hydrogen interstitial close to the amorphous ZrO$_{2}$/amorphous Al$_{2}$O$_{3}$ interface (host a-ZrO$_{2}$, depth from interface 2: 4.2 Å, bonded neighbors: 1 O at q = +1, 2 Zr at q = -2) was studied in hybrid DFT (HSE06) (remark: one site in one model; the glass itself may hold the carrier; this method missed its lab check; includes rebonding), where its Franck–Condon (vertical) transition level from charge -2 to -1, above E$_{v}$ of a-ZrO$_{2}$ equals 3.75 eV, its Franck-Condon relaxation energy in charge state -1 after the vertical transition from -2 equals 1.08 eV and its mass-weighted distortion ΔQ (-1/-2) equals 4.7 amu^½ Å. The band of the Si-O stretch of OH bonded to Si (one mode per cell) at the reacting site after the step O-H* + SiMe3Cl → O-SiMe2Cl* + CH4 on amorphous SiO2 with 4.1 OH per nm² (1.5 nm² cell) was studied in DFT (PBEsol) (remark: such values missed their lab check in r2SCAN+rVV10; one small patch, and a learned potential made the glass; the product may have lower forms; less sure, as it couples to atoms that were held), where its ω$_{harm}$ equals 903 cm-1. Within BEEF-vdW on rev-vdW-DF2 geometries, an ordered monolayer of the carboxylic acid C9H18O2 (R-COOH → RCOO* + H*, R = octyl, H* on a surface anion) on clean (110) facet of RuO$_{2}$ (remark: not checked against measurements; r2SCAN+rVV10's magnetism here may be an artefact; a small difference, which magnifies errors; at one density or more, not every molecule is bonded to the surface; at one density or more, protons moved, so the layer isn't quite the equation's product; at one density or more, without spin, though the layer may be magnetic) is found to have a differential reaction energy per molecule from 3.40 to 5.10 molecules/nm² (negative = favorable) of -1.0 eV. A phosphorus dopant on a carbon site neighboring a scandium dopant on a silicon site in 4H-SiC (P6$_{3}$mc) (4H polytype, charge +1, spin 1/2, on the quasi-cubic site of C and the quasi-cubic site of Si, about Cs symmetry, nucleus: C with 3 Si at 1.86 to 1.91 Å and 1 Sc at 2.14 Å, with the most spin) was studied in r2SCAN on HSE06 geometries (remark: in a test radical the isotropic part was over 25% off the all-electron value), where its isotropic ¹³C hyperfine coupling constant equals 98.9 MHz and its ¹³C anisotropic hyperfine parameter b (A∥ = a + 2b) equals 52.6 MHz. Within r2SCAN molecular dynamics, the recoil ejection of SiF from the surface of NH$_{2}$/NH-terminated a-Si$_{3}$N$_{4}$, reconstructed, then dosed with HF at 0.9 nm⁻² (SiF given 17.08 eV along the outward surface normal as one unit, bound by 3 Si-N bonds, Si 2.60 Å beneath the top atom, 1.16 nm² cell, T = 0 K, one MD run, leaving fragment counted as the kicked atoms and any ligands that stayed on them, without those that detached) (remark: a learned potential made the glass) is found to have an E$_{⊥}$ of the departing fragment at 88.47 fs of 1.54 eV, an E$_{⊥}$ of the departing fragment at 113.37 fs of 0.58 eV, an E$_{⊥}$ of the departing fragment at 144.12 fs of 0.27 eV and an E$_{⊥}$ of the departing fragment at 182.4 fs of 0.60 eV. Sc solute in tetragonal IrO$_{2}$ (P4$_{2}$/mnm) (chemical-potential range limited by precipitation of the pure elements or by vacancies forming spontaneously, without other compounds as competing phases) was studied in DFT (r2SCAN) (remark: this method missed its lab check), where its Ir-rich equilibrium activation enthalpy of diffusion via V_Ir, with its most stable site as the zero of energy equals 8.69 eV and its equilibrium E$_{a}$ for Ir-vacancy-assisted diffusion from the ground-state site, O-rich equals 5.83 eV. Within DD-PBE0 on HSE06 geometries, a scandium dopant on an aluminum site neighboring an aluminum vacancy in wurtzite AlN (charge 0, spin 3/2, about Cs symmetry, nucleus: Sc with 4 N at 2.00 to 2.11 Å, part of the defect, 4.44 Å from the atom with the most spin) (remark: not checked against measurements) is found to have a C$_{Q}$(⁴⁵Sc) of -18.9 MHz. Within harmonic transition-state theory on RPBE//rev-vdW-DF2, the reaction Zr(N(CH3)2)3(Cp)* + H* → Zr(N(CH3)2)2(Cp)* + HN(CH3)2* on Al-terminated D023-ZrAl3(110) (remark: the saddle is only one stage's, and another may be higher; DFT didn't follow the whole path) is found to have a log10 of the site-normalized forward rate constant in s⁻¹ at unit coverages, 200 °C of -0.9, a log10 of the site-normalized forward rate constant in s⁻¹ at unit coverages, 300 °C of 1.6, a log10 of the site-normalized forward rate constant in s⁻¹ at unit coverages, 400 °C of 3.3 and a base-10 logarithm of the per-site reverse rate constant in s⁻¹ at 300 °C and unit coverages of -9.4. Within HSE06 ΔSCF on r2SCAN+rVV10 geometries, a surface Zr atom (bonded to 6 O, and to F of the adsorbate; 1.1 Å below the adsorbate-free surface's top heavy atom; one of 3 alike) beside intact adsorbed WF6 on bare m-ZrO$_{2}$(-111) surface (0.75 nm⁻² coverage) (remark: its lab check passed, but had no case like this; at best metastable, as a reacted form is lower; less sure for a transition metal in a compound) is found to have a Zr 3d5/2 binding energy shift relative to the substrate peak of 0.25 eV. A palladium dopant on a titanium site in rutile TiO$_{2}$ (P4$_{2}$/mnm) (charge -2, spin 1, about D2h symmetry, nucleus: O with 2 Ti at 1.86 Å and 1 Pd at 2.16 Å, 2.16 Å from the atom with the most spin, mean of 4 alike) was studied in PBEsol on HSE06 geometries, where its isotropic ¹⁷O hyperfine constant A$_{iso}$ equals -23.8 MHz, its ¹⁷O dipolar hyperfine coupling T (A∥ = a$_{iso}$ + 2T) equals -7.14 MHz, its ¹⁷O C$_{Q}$ equals -3.21 MHz and its local spin population from Voronoi analysis equals 0.092 electrons. the gas-phase oxidative addition WCp2 + SiH2Cl2 → W(SiH2Cl)Cp2Cl was studied in r2SCAN-D4//ωB97X-D3(BJ) (remark: the same calculation in ωB97M-V missed its lab check on activation energies; strong spin-orbit coupling is left out), where its enthalpic barrier at 298 K from infinitely separated reactants along the triplet reaction path equals -3.6 kJ/mol. A substitutional aluminum impurity neighboring a substitutional beryllium impurity in cubic C (Fd-3m) (charge +1, spin 1, about C3v symmetry, nucleus: Al with 1 Be at 1.94 Å and 6 C at 1.96 to 2.14 Å, part of the defect, 1.96 Å from the atom with the most spin) was studied in PBEsol on HSE06 geometries (remark: the isotropic part lacks core polarization), where its ²⁷Al isotropic hyperfine coupling constant equals -26.8 MHz and its axial part b of the aluminum-27 hyperfine interaction (A∥ = A$_{iso}$ + 2b) equals -3.59 MHz. gaseous Mo(vtms)(CO)4 (name: tetracarbonyl(vinyltrimethylsilane)molybdenum) was studied in ωB97X-D3(BJ) (remark: a structure keeps a stray imaginary mode), where its net atomic charge of molybdenum in the Hirshfeld scheme equals 0.26 e, its Hirshfeld charge on the vinyltrimethylsilane ligand equals 0.07 e, its lowest Hirshfeld charge on any carbonyl ligand equals -0.14 e and its most positive Hirshfeld fragment charge of any coordinated CO equals -0.05 e. Within r2SCAN on HSE06 geometries, a tin dopant on a gallium site neighboring a gallium vacancy in wurtzite GaN (P6$_{3}$mc) (charge 0, spin 1, about Cs symmetry, nucleus: Ga with 4 N at 1.88 to 1.97 Å, 3.86 Å from the atom with the most spin) is found to have an e²qQ/h for ⁶⁹Ga of -21.1 MHz and a local spin population from Voronoi analysis of -0.002 electrons. A Ga atom (bonded to 4 O; 3.65 Å from the defect) at interstitial H (charge +1; as a hydroxyl; nearest metals In at 2.6 Å, Zn at 2.7 Å, In at 2.7 Å, Ga at 2.7 Å and In at 3.0 Å) in amorphous In-Ga-Zn oxide (In:Ga:Zn = 2:1:2) was studied in DFT (r2SCAN) (remark: not checked against measurements; a learned potential made the glass; without the cell's charged background, about 0.2 eV higher per unit of positive charge; with the core hole its sign may differ), where its Ga 1s XPS binding energy shift (initial-state approximation) referenced to the mean of all Ga sites in the defect-free film equals 0.15 eV and its initial-state Ga 1s core-level shift (CLS) from the same atom's binding energy in the pristine structure equals 0.02 eV. the SiClCH3–NiSi(010) adsorption system (nickel/silicon surface termination, Miller indices in the b < a < c setting) was studied in optB88-vdW//rev-vdW-DF2 (remark: the same calculation in rev-vdW-DF2 missed its lab check), where its formation energy referenced to gas-phase CH$_{4}$, SiH$_{4}$, HCl and H$_{2}$ equals -1.81 eV. the reaction CH3C* → CH3* + C* on Si/Ti-terminated Ti5Si3(0001) was studied in harmonic transition-state theory on r2SCAN+rVV10//rev-vdW-DF2 (remark: the same calculation in rev-vdW-DF2 missed its lab check on barriers; run without spin, with rev-vdW-DF2's change with spin added; the program warned about an electronic state; the barrier may be far too high, as the top wasn't joined to the reactant; no saddle, as the path falls straight to the products), where its log10 of the rate constant of the forward reaction in s⁻¹ at 200 °C equals 2.3, its log10 of the rate constant of the forward reaction in s⁻¹ at 300 °C equals 4.0 and its log10 of the rate constant of the forward reaction in s⁻¹ at 400 °C equals 5.2. An iridium dopant on an aluminum site in corundum (Al$_{2}$O$_{3}$) (charge +1, spin 1/2, about C3 symmetry, nucleus: Al with 6 O at 1.84 to 1.99 Å, 3.57 Å from the atom with the most spin, mean of 3 alike) was studied in hybrid DFT (HSE06), where its ²⁷Al quadrupolar coupling constant equals 2.76 MHz, its quadrupolar asymmetry parameter η$_{Q}$ equals 0.44, its local spin population from Voronoi analysis equals 0.001 electrons and its p-orbital spin population in the atom's PAW sphere equals 0.001 electrons. a single Fe adatom at a close-packed step on vicinal Ta(110) was studied in DFT (PBEsol) (remark: the same calculation in r2SCAN+rVV10 missed its lab check on metal adatoms), where its adsorption energy at the base of the step, with respect to an isolated atom (negative means binding) equals -5.659 eV. Within r2SCAN+rVV10 on rescaled rev-vdW-DF2 geometries, Ta substituting for one Ti atom 4.5 Å beneath the Si-terminated (021) surface of C49-TiSi$_{2}$ (setting with a < c < b) (remark: the same calculation in rev-vdW-DF2 missed its lab check on pure metals; the real surface would probably be partly covered by its own adatoms) is found to have a substitutional energy of Ta at the Ti site (μ_Ta and μ_Ti from the pure solids) of 0.57 eV. Within optB88-vdW//rev-vdW-DF2, the reaction Al(EtCp)(CH3)* → Al(CH3)* + (EtCp)* on Al-terminated Ni2Al3(10-11) (remark: this method puts whole depositions too far uphill; an adsorbate's ring lies on the surface, and has nearly left its metal) is found to have a reaction energy at infinite separation of the adsorbed species of -0.95 eV. Within r2SCAN+rVV10 on rev-vdW-DF2 geometries, an ordered monolayer of the sulfonic acid C18H38O3S (R-SO3H → RSO3* + H*, R = octadecyl, H* on a surface anion) on unpassivated (110) face of rutile-structured GeO$_{2}$ (3-molecule cell, 4.2 molecules/nm²) (remark: not checked against measurements; sensitive to the slab's thickness; not every molecule is bonded to the surface; protons moved, so the layer isn't quite the equation's product) is found to have an average reaction energy per adsorbate (uncoated surface and gas as reference, negative = favourable) of -3.56 eV. A chromium dopant on a zirconium site in zircon (ZrSiO$_{4}$) (using elemental reference phases for the atomic chemical potentials) was studied in r2SCAN with HSE06 band edges (remark: not checked against measurements), where its formation energy with the Fermi level at midgap equals 6.25 eV and its defect charge state q (E$_{F}$ at midgap) equals -1 e. Within BEEF-vdW on rev-vdW-DF2 geometries, an ordered monolayer of the amine C10H6F17N (R-NH2 → RNH2*, R = 1H,1H,2H,2H-perfluorodecyl) on clean Ni(111) single-crystal surface (1-molecule cell, 2.4 molecules/nm²) (remark: this kind of calculation missed its lab check; such changes were mostly too negative) is found to have a WF shift vs. uncoated substrate of -1.05 eV.